Relaxed structures from a DFT study of interstitial Na at the Lomer edge dislocation in C (Fd-3m)

They can include metastable forms and reference structures, such as a clean host or a free molecule. Learned potentials proposed many of the starting structures, and made any amorphous part.

The defect in the dipole's cell (C560Na, charge +1), relaxed in r2SCAN:
561
Lattice="12.608 -12.6352 -1.2587 12.6073 12.6352 1.2585 0 0 10.0687" pbc="T T T"
C 12.616 -11.268 0.001
C 13.985 -10.378 0
C 11.479 -10.328 0.002
C 12.909 -7.664 0
C 15.444 -7.69 0
C 7.976 -7.563 0.001
C 10.438 -7.627 0.001
C 11.687 -6.755 0
C 14.188 -6.771 0
C 16.748 -6.788 0.001
C 6.722 -6.731 0
C 9.224 -6.737 0
C 5.482 -4.229 0
C 7.962 -4.229 0
C 10.395 -4.131 0
C 12.857 -4.07 0
C 15.397 -4.04 0.003
C 18 -4.003 0.005
C 20.659 -4.004 0.005
C 6.722 -3.432 0
C 4.312 -3.303 0
C 9.132 -3.303 0
C 11.55 -3.189 0
C 14.048 -3.148 0.001
C 16.622 -3.096 0.004
C 19.33 -3.075 0.012
C 22.037 -3.096 0.004
C 5.923 -0.847 0
C 7.52 -0.847 0
C 0.994 -0.469 0
C 3.501 -0.544 0
C 9.943 -0.544 0
C 12.449 -0.469 0
C 14.967 -0.417 0.002
C 23.691 -0.417 0.002
C 17.516 -0.29 0.019
C 21.142 -0.29 0.019
C 19.33 -2.088 1.242
C 12.473 -12.157 1.259
C 14.068 -9.483 1.259
C 11.565 -9.437 1.26
C 12.87 -8.56 1.259
C 15.413 -8.602 1.259
C 10.404 -8.495 1.26
C 6.722 -5.897 1.258
C 9.222 -5.89 1.258
C 11.684 -5.873 1.259
C 14.185 -5.864 1.259
C 16.746 -5.861 1.261
C 19.33 -5.856 1.259
C 5.469 -5.064 1.258
C 7.975 -5.064 1.258
C 10.433 -5 1.258
C 12.904 -4.966 1.259
C 15.438 -4.95 1.26
C 18.024 -4.919 1.262
C 6.722 -2.624 1.258
C 4.378 -2.437 1.258
C 9.065 -2.437 1.258
C 11.461 -2.296 1.259
C 13.965 -2.252 1.259
C 16.562 -2.188 1.261
C 22.097 -2.188 1.261
C 5.637 -1.674 1.258
C 7.806 -1.674 1.258
C 3.318 -1.432 1.258
C 10.125 -1.432 1.258
C 12.594 -1.357 1.259
C 15.12 -1.305 1.26
C 23.538 -1.305 1.26
C 17.737 -1.185 1.258
C 20.922 -1.186 1.258
C 5.169 1.189 1.258
C 8.274 1.189 1.258
C 2.538 1.312 1.259
C 10.905 1.312 1.259
C 13.436 1.367 1.26
C 15.904 1.448 1.264
C 22.755 1.448 1.264
C 18.232 1.694 1.275
C 20.427 1.694 1.275
C 6.721 2.073 1.258
C 3.977 2.185 1.258
C 9.466 2.185 1.258
C 12.066 2.257 1.259
C 14.572 2.307 1.261
C 16.97 2.453 1.266
C 21.688 2.453 1.266
C 19.329 2.636 1.264
C 5.426 4.9 1.259
C 8.017 4.9 1.259
C 10.607 4.945 1.259
C 13.142 4.971 1.259
C 15.613 5.009 1.259
C 18.075 5.072 1.259
C 6.721 5.84 1.259
C 9.302 5.847 1.259
C 11.863 5.864 1.259
C 14.364 5.88 1.259
C 16.827 5.898 1.259
C 15.656 8.504 1.258
C 10.654 8.595 1.261
C 13.194 8.565 1.259
C 14.5 9.446 1.258
C 12.002 9.487 1.259
C 12.612 -11.27 2.517
C 13.983 -10.378 2.517
C 11.475 -10.331 2.517
C 12.909 -7.664 2.517
C 15.445 -7.69 2.518
C 7.976 -7.562 2.517
C 10.438 -7.626 2.517
C 11.687 -6.755 2.517
C 14.188 -6.771 2.517
C 16.749 -6.786 2.518
C 6.722 -6.731 2.517
C 9.224 -6.736 2.517
C 5.481 -4.229 2.517
C 7.962 -4.229 2.517
C 10.396 -4.13 2.517
C 12.861 -4.069 2.517
C 15.405 -4.035 2.518
C 18.012 -3.974 2.515
C 20.647 -3.974 2.515
C 6.722 -3.431 2.517
C 4.311 -3.302 2.517
C 9.133 -3.302 2.517
C 11.554 -3.189 2.517
C 14.057 -3.148 2.517
C 16.64 -3.091 2.518
C 22.019 -3.091 2.518
C 19.33 -3 2.513
C 5.923 -0.847 2.517
C 7.521 -0.847 2.517
C 0.988 -0.47 2.517
C 3.498 -0.545 2.517
C 9.945 -0.545 2.517
C 12.456 -0.47 2.517
C 14.987 -0.421 2.518
C 23.672 -0.421 2.518
C 17.596 -0.309 2.519
C 21.062 -0.309 2.518
C 5.001 0.312 2.517
C 8.443 0.312 2.517
C 2.396 0.427 2.517
C 11.047 0.427 2.517
C 13.578 0.478 2.517
C 16.088 0.554 2.519
C 22.57 0.554 2.519
C 18.526 0.85 2.52
C 20.133 0.85 2.52
C 6.721 2.997 2.517
C 4.042 3.089 2.517
C 9.401 3.089 2.517
C 11.983 3.152 2.517
C 14.486 3.198 2.518
C 16.91 3.314 2.52
C 21.748 3.314 2.52
C 19.329 3.442 2.52
C 5.409 3.969 2.517
C 8.034 3.969 2.517
C 10.638 4.033 2.517
C 13.181 4.075 2.518
C 15.647 4.14 2.519
C 18.086 4.237 2.518
C 20.572 4.238 2.518
C 16.829 6.745 2.517
C 9.305 6.774 2.52
C 11.866 6.771 2.518
C 14.366 6.762 2.517
C 15.617 7.635 2.517
C 8.027 7.716 2.521
C 10.613 7.685 2.519
C 13.147 7.669 2.517
C 14.59 10.339 2.517
C 12.086 10.383 2.518
C 13.456 11.278 2.518
C 12.473 -12.157 3.774
C 14.068 -9.484 3.775
C 11.565 -9.437 3.773
C 12.87 -8.56 3.774
C 15.412 -8.602 3.775
C 10.404 -8.496 3.773
C 6.722 -5.897 3.775
C 9.223 -5.89 3.775
C 11.685 -5.873 3.775
C 14.187 -5.863 3.775
C 16.749 -5.855 3.775
C 19.33 -5.849 3.775
C 5.469 -5.064 3.775
C 7.975 -5.064 3.775
C 10.434 -5 3.775
C 12.905 -4.966 3.775
C 15.441 -4.947 3.775
C 18.032 -4.906 3.775
C 6.722 -2.623 3.775
C 4.378 -2.437 3.775
C 9.066 -2.437 3.775
C 11.463 -2.296 3.775
C 13.971 -2.252 3.775
C 16.575 -2.185 3.775
C 22.084 -2.185 3.775
C 19.33 -2.074 3.775
C 5.637 -1.674 3.775
C 7.807 -1.674 3.775
C 3.317 -1.432 3.775
C 10.126 -1.432 3.775
C 12.598 -1.358 3.775
C 15.131 -1.306 3.775
C 23.528 -1.306 3.775
C 17.766 -1.188 3.775
C 20.892 -1.188 3.775
C 5.169 1.189 3.775
C 8.274 1.189 3.775
C 2.537 1.312 3.775
C 10.906 1.312 3.775
C 13.439 1.365 3.775
C 15.913 1.44 3.775
C 22.746 1.44 3.775
C 18.241 1.678 3.775
C 20.418 1.678 3.775
C 6.721 2.073 3.775
C 3.976 2.185 3.775
C 9.466 2.185 3.775
C 12.068 2.257 3.775
C 14.576 2.304 3.775
C 16.978 2.443 3.775
C 21.68 2.443 3.775
C 19.329 2.628 3.775
C 5.426 4.902 3.776
C 8.017 4.902 3.776
C 10.606 4.946 3.776
C 13.142 4.971 3.776
C 15.613 5.009 3.775
C 18.075 5.073 3.775
C 6.721 5.844 3.776
C 9.302 5.849 3.777
C 11.863 5.864 3.776
C 14.364 5.88 3.775
C 16.827 5.899 3.775
C 15.655 8.505 3.775
C 10.646 8.6 3.776
C 13.19 8.566 3.776
C 14.497 9.447 3.776
C 11.994 9.488 3.776
C 12.616 -11.269 5.032
C 13.985 -10.378 5.033
C 11.479 -10.328 5.031
C 12.909 -7.664 5.033
C 15.444 -7.69 5.032
C 7.976 -7.563 5.032
C 10.438 -7.627 5.032
C 11.687 -6.755 5.033
C 14.188 -6.771 5.033
C 16.749 -6.786 5.032
C 6.722 -6.731 5.033
C 9.224 -6.737 5.033
C 5.481 -4.229 5.034
C 7.962 -4.229 5.034
C 10.396 -4.131 5.034
C 12.861 -4.069 5.033
C 15.405 -4.035 5.033
C 18.012 -3.974 5.035
C 20.647 -3.974 5.035
C 6.722 -3.432 5.034
C 4.311 -3.303 5.034
C 9.133 -3.303 5.034
C 11.554 -3.189 5.033
C 14.057 -3.148 5.033
C 16.64 -3.091 5.032
C 22.019 -3.091 5.032
C 19.33 -3 5.037
C 5.923 -0.847 5.034
C 7.521 -0.847 5.034
C 0.988 -0.47 5.033
C 3.498 -0.544 5.034
C 9.945 -0.544 5.034
C 12.456 -0.47 5.033
C 14.987 -0.421 5.032
C 23.671 -0.421 5.032
C 17.596 -0.309 5.032
C 21.062 -0.309 5.032
C 5.001 0.312 5.034
C 8.443 0.312 5.034
C 2.396 0.427 5.034
C 11.047 0.427 5.033
C 13.578 0.478 5.033
C 16.088 0.554 5.032
C 22.57 0.554 5.032
C 18.526 0.849 5.031
C 20.133 0.85 5.031
C 6.721 2.997 5.034
C 4.042 3.089 5.034
C 9.401 3.089 5.034
C 11.984 3.152 5.033
C 14.486 3.198 5.032
C 16.91 3.314 5.03
C 21.748 3.314 5.03
C 19.329 3.442 5.03
C 5.409 3.969 5.034
C 8.034 3.969 5.034
C 10.639 4.033 5.034
C 13.182 4.075 5.033
C 15.647 4.14 5.032
C 18.086 4.237 5.032
C 20.572 4.237 5.032
C 16.828 6.745 5.034
C 9.302 6.78 5.034
C 11.864 6.772 5.034
C 14.366 6.762 5.034
C 15.617 7.635 5.034
C 8.019 7.729 5.034
C 10.61 7.688 5.034
C 13.146 7.669 5.034
C 14.588 10.339 5.034
C 12.079 10.383 5.034
C 13.452 11.278 5.034
C 12.481 -12.156 6.291
C 14.068 -9.483 6.292
C 11.565 -9.437 6.291
C 12.87 -8.56 6.292
C 15.413 -8.602 6.292
C 10.405 -8.495 6.291
C 6.722 -5.897 6.292
C 9.222 -5.891 6.292
C 11.684 -5.874 6.292
C 14.185 -5.864 6.291
C 16.746 -5.861 6.289
C 19.33 -5.856 6.291
C 5.469 -5.064 6.292
C 7.975 -5.064 6.292
C 10.433 -5 6.292
C 12.903 -4.967 6.291
C 15.437 -4.95 6.29
C 18.024 -4.919 6.288
C 6.722 -2.624 6.292
C 4.378 -2.437 6.292
C 9.065 -2.437 6.292
C 11.461 -2.296 6.292
C 13.965 -2.252 6.291
C 16.562 -2.188 6.29
C 22.097 -2.188 6.29
C 19.33 -2.088 6.309
C 5.637 -1.674 6.292
C 7.806 -1.674 6.292
C 3.318 -1.432 6.292
C 10.125 -1.432 6.292
C 12.594 -1.357 6.291
C 15.12 -1.305 6.29
C 23.538 -1.305 6.29
C 17.737 -1.185 6.292
C 20.922 -1.186 6.292
C 5.169 1.189 6.292
C 8.274 1.189 6.292
C 2.538 1.312 6.292
C 10.905 1.312 6.292
C 13.436 1.367 6.291
C 15.904 1.448 6.286
C 22.755 1.448 6.286
C 18.232 1.693 6.276
C 20.427 1.693 6.276
C 6.721 2.073 6.292
C 3.977 2.185 6.292
C 9.466 2.185 6.292
C 12.067 2.257 6.292
C 14.572 2.307 6.289
C 16.971 2.453 6.285
C 21.688 2.453 6.285
C 19.329 2.636 6.286
C 5.426 4.902 6.292
C 8.017 4.902 6.292
C 10.607 4.945 6.291
C 13.142 4.971 6.291
C 15.613 5.009 6.291
C 18.075 5.072 6.291
C 6.721 5.844 6.291
C 9.302 5.849 6.291
C 11.863 5.864 6.291
C 14.364 5.88 6.292
C 16.827 5.898 6.292
C 15.655 8.505 6.292
C 10.646 8.6 6.291
C 13.19 8.566 6.292
C 14.497 9.446 6.292
C 11.994 9.488 6.292
C 16.749 -6.788 7.55
C 12.857 -4.071 7.55
C 15.397 -4.04 7.547
C 18 -4.004 7.545
C 20.659 -4.004 7.545
C 14.048 -3.148 7.549
C 16.622 -3.096 7.546
C 19.33 -3.075 7.538
C 22.037 -3.096 7.546
C 14.967 -0.417 7.548
C 23.691 -0.417 7.548
C 17.516 -0.29 7.531
C 21.142 -0.29 7.531
C 13.571 0.48 7.549
C 16.064 0.565 7.543
C 22.595 0.565 7.543
C 18.469 0.892 7.512
C 20.19 0.892 7.512
C 14.486 3.198 7.55
C 16.91 3.316 7.548
C 21.749 3.316 7.548
C 19.329 3.442 7.548
C 15.647 4.141 7.549
C 18.086 4.238 7.55
C 20.572 4.238 7.55
C 9.305 6.774 7.548
C 11.866 6.771 7.55
C 8.027 7.716 7.547
C 10.614 7.685 7.548
C 13.147 7.669 7.55
C 12.086 10.383 7.549
C 13.456 11.278 7.55
C 12.617 -11.268 7.551
C 13.985 -10.378 7.551
C 11.48 -10.327 7.551
C 12.909 -7.664 7.551
C 15.444 -7.69 7.55
C 7.976 -7.563 7.551
C 10.438 -7.627 7.551
C 11.687 -6.755 7.551
C 14.188 -6.771 7.55
C 6.722 -6.731 7.551
C 9.224 -6.737 7.551
C 5.482 -4.229 7.551
C 7.962 -4.229 7.551
C 10.394 -4.131 7.55
C 6.722 -3.432 7.551
C 4.312 -3.303 7.551
C 9.131 -3.303 7.551
C 11.55 -3.189 7.55
C 5.923 -0.847 7.551
C 7.52 -0.848 7.551
C 0.994 -0.469 7.55
C 3.501 -0.544 7.551
C 9.943 -0.544 7.551
C 12.449 -0.47 7.55
C 5.001 0.312 7.551
C 8.442 0.312 7.551
C 2.399 0.427 7.551
C 11.045 0.428 7.55
C 6.721 2.997 7.551
C 4.042 3.089 7.551
C 9.401 3.089 7.551
C 11.983 3.152 7.55
C 5.409 3.969 7.55
C 8.034 3.969 7.55
C 10.638 4.033 7.55
C 13.181 4.075 7.55
C 16.829 6.744 7.55
C 14.367 6.762 7.55
C 15.618 7.635 7.55
C 14.59 10.339 7.55
C 12.481 -12.155 8.811
C 14.068 -9.483 8.81
C 11.565 -9.437 8.811
C 12.87 -8.56 8.81
C 15.413 -8.602 8.81
C 10.405 -8.495 8.811
C 6.722 -5.897 8.81
C 9.222 -5.891 8.81
C 11.684 -5.873 8.81
C 14.185 -5.864 8.809
C 16.745 -5.863 8.809
C 19.33 -5.861 8.809
C 5.469 -5.064 8.81
C 7.975 -5.064 8.81
C 10.433 -5 8.81
C 12.903 -4.966 8.809
C 15.437 -4.95 8.809
C 18.024 -4.926 8.809
C 6.722 -2.624 8.809
C 4.38 -2.437 8.81
C 9.064 -2.437 8.809
C 11.455 -2.296 8.809
C 13.944 -2.252 8.809
C 19.33 -2.321 8.809
C 16.492 -2.196 8.809
C 22.167 -2.196 8.809
C 5.638 -1.674 8.809
C 7.806 -1.674 8.809
C 3.321 -1.432 8.81
C 10.122 -1.432 8.809
C 12.585 -1.358 8.809
C 15.085 -1.305 8.809
C 23.573 -1.306 8.809
C 17.552 -1.182 8.809
C 21.106 -1.183 8.809
Na 19.329 -0.365 8.809
C 5.169 1.189 8.809
C 8.274 1.189 8.809
C 2.538 1.312 8.809
C 10.905 1.312 8.809
C 13.435 1.367 8.809
C 15.903 1.449 8.809
C 22.756 1.449 8.809
C 18.229 1.702 8.809
C 20.429 1.702 8.809
C 6.721 2.073 8.809
C 3.977 2.185 8.809
C 9.466 2.185 8.809
C 12.066 2.258 8.809
C 14.571 2.308 8.809
C 16.968 2.456 8.809
C 21.691 2.456 8.809
C 19.329 2.638 8.809
C 5.426 4.9 8.809
C 8.017 4.9 8.809
C 10.607 4.945 8.809
C 13.142 4.971 8.809
C 15.613 5.009 8.809
C 18.075 5.072 8.809
C 6.721 5.84 8.809
C 9.302 5.847 8.808
C 11.863 5.864 8.809
C 14.364 5.88 8.809
C 16.827 5.898 8.809
C 15.656 8.504 8.809
C 10.654 8.595 8.806
C 13.194 8.565 8.808
C 14.5 9.446 8.809
C 12.003 9.487 8.808
C 5.001 0.312 10.068
C 8.442 0.312 10.068
C 2.398 0.428 10.069
C 11.044 0.428 10.069
C 13.571 0.48 10.07
C 16.064 0.565 10.076
C 22.595 0.565 10.076
C 18.469 0.892 10.107
C 20.19 0.892 10.107
C 6.721 2.996 10.068
C 4.042 3.088 10.068
C 9.401 3.088 10.068
C 11.983 3.152 10.068
C 14.486 3.198 10.069
C 16.91 3.316 10.071
C 21.749 3.316 10.071
C 19.329 3.443 10.071
C 5.409 3.968 10.068
C 8.034 3.968 10.068
C 10.638 4.033 10.068
C 13.181 4.075 10.069
C 15.647 4.141 10.069
C 18.086 4.238 10.069
C 20.572 4.238 10.069
C 16.829 6.744 10.068
C 9.306 6.772 10.068
C 11.866 6.771 10.068
C 14.367 6.762 10.068
C 15.618 7.635 10.068
C 8.027 7.71 10.068
C 10.614 7.685 10.068
C 13.148 7.669 10.068
C 14.596 10.339 10.068
C 12.107 10.383 10.068
C 13.465 11.277 10.068
